* 2,2,6,6-tetramethyl-3,5-heptanedione (enol) adsorbed on α-cristobalite SiO2(101) with 4.9 single silanols per nm², 0.61 intact molecules per nm²: r2SCAN+rVV10 net Bader charge of the adsorbate 0.06 e, ΔE<sub>vac</sub> on adsorption -0.69 eV
* gaseous FeCpEt(CO), name: carbonyl(cyclopentadienyl)(ethyl)iron: PBE0-D3(BJ)//ωB97X-D3(BJ) (remark: not checked against measurements; the double hybrid and the other functionals disagree; a ground state's spin is unsure) adiabatic electron affinity (rearranged anion) 1.05 eV
* gas-phase reaction [BMe2(SH)]2 → 2 BMe2(SH): ωB97M-V//PBE0-D3(BJ) (remark: not checked against measurements) Δ<sub>diss</sub>H(298 K) 17.4 kJ mol⁻¹, ΔG<sub>rxn</sub> at 298 K and 1 bar -49 kJ mol⁻¹, ΔG<sub>rxn</sub> at 500 K and 1 bar -91 kJ mol⁻¹, ΔG<sub>rxn</sub> at 700 K and 1 bar -131 kJ mol⁻¹
* HfO2 (Pca21), vacancy of O, on the O site with 4 Hf neighbours at a mean 2.18 Å, net spin 1 μB at charge -1 and 0 μB at charge -2: DD-r2SCAN offset ΔQ of the potential energy curve minima for charge states -1 and -2 2.53 amu^½ Å, maximum atomic displacement between charge states -1 and -2 0.12 Å
* gas-phase dissociative electron attachment e⁻ + ZnCl2(NCMe) → ZnCl(NCMe) + Cl⁻, NCMe: acetonitrile: ωB97M-V//ωB97X-D3(BJ) (remark: not checked against measurements) E<sub>th</sub> (thermochemical, 0 K) 1.02 eV
* Ti_Sc defect 2.6 Å beneath the Al/Sc-terminated (111) surface of Al<sub>3</sub>Sc: r2SCAN+rVV10 on rescaled rev-vdW-DF2 geometries (remark: the same calculation in rev-vdW-DF2 missed its lab check on pure metals) Ti_Sc defect formation energy with chemical potentials from solid Ti and solid Sc 0.21 eV, E<sub>segr</sub> from a like site at 4.9 Å depth to this site (negative if exothermic) -0.05 eV
* clean amorphous Al<sub>2</sub>O<sub>3</sub>, O atom (bonded to 2 H, and to Al of the surface; donating an H bond to O) of intact adsorbed H2O, surface coverage 0.90 nm⁻²: r2SCAN on r2SCAN+rVV10 geometries (remark: one small patch, and a learned potential made the glass; at best metastable, as a reacted form is lower) ground-state QTAIM charge of O -1.42 e, Bader charge on O in the core-hole state, including the charge of the hole -0.91 e, extra electrons in the adsorbate's Bader volumes with the core hole relative to the ground state (overestimate of charge transfer) 0.18
* *CH<sub>3</sub>CH(CH<sub>3</sub>)O → *CH<sub>3</sub>C(CH<sub>3</sub>)O + *H over W(110): RPBE//rev-vdW-DF2 activation energy from the adsorbed reactant 0.98 eV
* Ru replacing one Ni atom in the topmost atomic layer of the Ni-terminated (100) surface of δ-Ni<sub>2</sub>Si, lattice parameters b < a < c: r2SCAN+rVV10 on rescaled rev-vdW-DF2 geometries (remark: the same calculation in rev-vdW-DF2 missed its lab check on pure metals) E<sub>segr</sub> from a like site at 4.4 Å depth to this site (negative if exothermic) 0.46 eV
* SnO<sub>2</sub> anatase, equilibrium I41/amd lattice, parent anatase cell axes ordered so that a ≤ b: r2SCAN+rVV10 (remark: this method missed its lab check) soft-mode frequency ω<sub>s</sub> in the a direction 261 cm^-1, soft-mode frequency (E ∥ b) 261 cm^-1, soft TO mode frequency for E ∥ c 444 cm^-1, Δε<sub>soft</sub>/ε<sub>ion</sub> along a 0.61, relative contribution of the soft mode to the lattice dielectric constant along b 0.61, relative contribution of the soft mode to the lattice dielectric constant along c 1
* rock-salt MgO with 4 Be for Mg in 16 formula units, one quasi-random cell, (111) film clamped to the lattice of NbN, space group P1, pseudocubic axes a ≤ b ≤ c, single domain at 0 K and fixed strain: DFT-LDA (remark: not checked against measurements; the rock-salt cell is probably only metastable; the rock-salt cell is far from its ideal form; for one orientation of the dopants; r2SCAN+rVV10 missed a lab check of how strain shifts anatase's soft mode; r2SCAN+rVV10 misses the rise in permittivity seen in real (Be,Mg)O films) electric-field-induced polarisation at 1 MV/cm along the softer of the two film-normal directions 1.04 μC/cm2, out-of-plane energy storage density at 1 MV/cm (softer polarity) 0.52 J/cm³
* ion-pair production in the gas phase (e + RuH(PF<sub>3</sub>)<sub>4</sub> → Ru(PF<sub>3</sub>)<sub>4</sub>⁺ + H⁻ + e): r2SCAN-D4//ωB97X-D3(BJ) (remark: not checked against measurements) E<sub>th</sub> (thermochemical, 0 K) 9.60 eV
* zinc-blende InAs (F-43m), Li on In's site: DD-RSH-CAM + a hydrogenic model with r2SCAN's band mass (remark: spin-orbit coupling matters here, and is left out; this method missed its lab check) E(0/-1) - E<sub>VBM</sub> 0.02 eV, E<sub>CBM</sub> - E(0/-1) 0.51 eV, E(-1/-2) - E<sub>VBM</sub> 0.09 eV, E<sub>CBM</sub> - E(-1/-2) 0.44 eV
* gaseous ZrH3⁺, cation of: zirconium trihydride: ωB97M-V//ωB97X-D3(BJ) spin multiplicity of the ground state 1
* BC(a) → B(a) + C(a) bond-breaking step on the Ir(211) slab: harmonic transition-state theory on r2SCAN+rVV10//rev-vdW-DF2 (remark: the same calculation in rev-vdW-DF2 missed its lab check on barriers) base-10 logarithm of the forward reaction rate constant in s⁻¹ at 200 °C 4.8, base-10 logarithm of the forward reaction rate constant in s⁻¹ at 300 °C 6.3, base-10 logarithm of the forward reaction rate constant in s⁻¹ at 400 °C 7.2, log10 k<sub>b</sub> (s⁻¹ per site, unit coverages) at 300 °C 2.2
* cleavage of the Si–O bond by aqueous F⁻ in the Si(OH)<sub>3</sub>-OSi(OSiH<sub>3</sub>)<sub>3</sub> cluster model of SiO<sub>2</sub>, 3 additional explicit water molecules, 1 M etchant, associative mechanism: r2SCAN-D4/SMD//B3LYP-D4 (remark: this method missed its lab check) Gibbs free energy barrier at 25 °C (largest rise from the reactants or any preceding minimum) 36.6 kJ mol⁻¹, log10 of the reaction rate per bond in 1/s from the Eyring equation at 25 °C with 1 M etchant 6.4
* (100)-oriented Si<sub>0.5</sub>Ge<sub>0.5</sub> with every surface dimer passivated as Si–OH and Ge–H, on alternate sides of the dimer row, etch step (*Ge)(*GeH)(*Si)Si(OH) + HBr(g) → (*Ge)(*GeH)(*Si)SiBr + H2O(g) (HBr replacing OH), scission of the 1.66 Å bond at the Si center initially coordinated by one O (1.66 Å), one Si (2.36 Å) and two Ge (2.40, 2.47 Å), 1.22 nm² cell: r2SCAN+rVV10 (remark: one random arrangement of the alloy; so low a frequency is only rough) ν<sub>imag</sub>(TS) (lower bound) 89 cm^-1
* 4H-SiC, interstitial Pd diffusion, path: the lowest for long-range travel within one plane, charge 0: HSE06 hybrid DFT (remark: a rival form or path lies close; not checked against measurements) migration volume (positive if pressure raises the barrier) 2.8 Å3, dE_m/dε for in-plane biaxial strain, (001) plane (ε > 0 in tension) -33 meV/%, lower limit over orientations of the slope of hopping barrier versus tensile strain, uniaxial loading along [100] -124 meV/%, max. dE_m/dε over orientations (uniaxial stress ∥ [100], tensile ε > 0) 140 meV/%
* gas-phase reaction BMe2(OAc) → BMe2 + OAc: a collision-limit estimate on ωB97M(2)//PBE0-D3(BJ) (remark: not checked against measurements) upper bound on log10(k∞/s⁻¹) at 200 °C -41.5, upper bound on log10(k∞/s⁻¹) at 300 °C -30.7, upper bound on log10(k∞/s⁻¹) at 400 °C -23.1
* Sc-doped Σ11 (113)[1-10] symmetric tilt grain boundary in fcc Rh, Rh-site substitution at the site of greatest compression, GB area per solute 0.84 nm²: r2SCAN meta-GGA (remark: this method missed its lab check) dopant or impurity segregation energy, bulk Rh substitutional site as zero (negative if trapped) 0.02 eV
* zinc blende Al0.67Sc0.33N with B on 16.7% of the cation sites, stress-free, one quasi-random Al24Sc16B8N48 cell: HSE06 on r2SCAN+rVV10 geometries (remark: not checked against measurements) total energy difference with respect to the wurtzite phase 126.7 meV per formula unit
* polar Pca2₁ phase of HfO<sub>2</sub> with 6.25 cat.% Al and 6.25 cat.% Ta, zero stress, one Hf<sub>28</sub>Al<sub>2</sub>Ta<sub>2</sub>O<sub>64</sub> special quasirandom structure (SQS): DFT-LDA (remark: not checked against measurements) computed energy gap (counting any defect levels) 3.76 eV
* tetragonal PbTiO<sub>3</sub> (P4mm, tetragonal), Cr interstitial defect (Cr<sub>i</sub>): HSE06 hybrid DFT (remark: a lower state may be missing; a further charge may be stable; a charge may not be stable; this method missed its lab check) maximum stable charge state, q<sub>max</sub> 6 e
* gas-phase dissociation GeMe(OH)3 → Ge(OH)3 + CH3: ωB97M-V//ωB97X-D3(BJ) (remark: not checked against measurements) BDE at 0 K 3.47 eV
* Sn at the Σ19 (116) symmetric tilt grain boundary about [1-10] in bcc Mo, one solute per 0.61 nm² of boundary area: r2SCAN meta-GGA (remark: not checked against measurements) segregation energy to the free surface, referenced to a substitutional solute in bulk Mo, without solute migration to another surface site after cleavage (negative favours segregation) -2.32 eV
* adsorbate-free anatase TiO<sub>2</sub>(101), ordered monolayer of the thiol C12H10S (R-SH → RS* + H*, R = biphenyl-4-yl, H* on a surface anion), areal density 2.58 nm⁻², 1-molecule supercell: BEEF-vdW on rev-vdW-DF2 geometries (remark: not checked against measurements) monolayer formation energy per molecule from the uncoated substrate and the vapor (negative values favorable) -0.79 eV
* the aqueous cleavage of the W-O bond of WO2(OH)-OWO2OH (a cluster model of WO3) by HF2⁻, 3 further explicit waters, etchant at 1 mol/L, a path on which the metal first binds the new group: PBE0-D3(BJ)/SMD//B3LYP-D4 (remark: this method missed its lab check; the change with temperature is unreliable; rough, as its top isn't a saddle; the metal has fewer neighbors than in many solids, so may react far more easily than its film; the metal may hold too few waters; ωB97M-V's barriers on metals are below measured ones; forms with a further bridge, which can be much lower, were left out) log10 of the reaction rate per bond in 1/s from the Eyring equation at 80 °C with 1 M etchant 7.5
* formation of SiH<sub>3</sub>SiH<sub>2</sub>* and HI* from Si<sub>2</sub>H<sub>6</sub>* and I* on Si-terminated MoSi<sub>2</sub>(10-11) (hexagonal phase): harmonic transition-state theory on optB88-vdW//rev-vdW-DF2 (remark: the same calculation in rev-vdW-DF2 missed its lab check on barriers; the surface itself rearranges) log10 of the forward rate constant in site⁻¹ s⁻¹ at 200 °C and unit coverages -4.2, log10 of the forward rate constant in site⁻¹ s⁻¹ at 300 °C and unit coverages -1.4, log10 of the forward rate constant in site⁻¹ s⁻¹ at 400 °C and unit coverages 0.5
* polar orthorhombic (Pca21) Hf0.5Zr0.5O2 with La on 6.25% of the cation sites and compensating vacancies on 1.56% of the O sites, clamped to the polar phase's (001) plane at -3% biaxial strain, in its own lowest orientation, one quasi-random Hf15Zr15La2O63 cell: r2SCAN+rVV10 O effective coordination number 3.3, mean bond length around O 2.132 Å
* an O vacancy in amorphous In-Ga-Zn oxide (In:Ga:Zn = 1:3:6), Fermi level at the conduction band minimum, against ½O2: DD-PBE0 (remark: a learned potential made the glass; not checked against measurements; some of its traps are shallow in r2SCAN, and may ionise in a larger cell) standard deviation of the defect formation energy across sites (q = 0) 0.28 eV
* porous organosilicate glass (SiCOH) with two methyl groups to three Si (modelled as Si27C18O45H54), reaction Si-O + HBr → Si-Br + H-O of one molecule with one Si-O bond, at one 1.62 Å bond picked as typical, with the attacked Si bonded to 3 O and 1 C, and the leaving O to 2 Si at an angle of 141° to the bond, with the molecule beside it, before it reacts: r2SCAN+rVV10 (remark: the glass is a bond-switching model) interatomic distance from the attacked Si center to the leaving-group O 1.64 Å, interatomic distance from the attacked Si center to the Br of the reacting molecule 4.29 Å, interatomic distance between the reacting molecule's Br and the migrating H 1.44 Å, distance between the leaving O and the transferred H 1.97 Å
* fluorinated wurtzite ZnO(10-10) with 11.9 F/nm², reaction Zn(NMe3)* + 2 F* → Zn vacancy + ZnF2(NMe3)(g) at a top Zn atom (originally bonded to 4 F and 1 O), lateral cell area of 1.34 nm²: HSE06-D3(BJ)//r2SCAN+rVV10 (remark: not checked against measurements; a state may be metastable; the surface is metastable, as it has a lower form) energy required for desorption of the etch product 2.64 eV